DFT results

## Cu2CdSnTe4 (space group I-42m), Ni substituting for Cu, 1 in 8
r²SCAN results
unit cell dimension a: 6.220 Å
lattice parameter c: 12.44 Å
average of the 4 shortest interatomic distances from the doping site: 2.503 Å
ΔV/V (per-atom volumes): -0.563 %

## As2 K1 Pb2 Rb1 (space group P3m1)
r²SCAN results
unit cell dimension a: 4.322 Å
lattice parameter c: 12.78 Å